Simulation summary

Crystal & Symmetry & Method & Density [g/cm³] & Energy above competing phases [meV/atom] & Cohesive energy [eV/atom] & States at Fermi level [per eV per atom] \\
\hline
Co2Ni2Be3P & P-4m2 & r²SCAN & 6.70 & 49 & 4.59 & 0.29 \\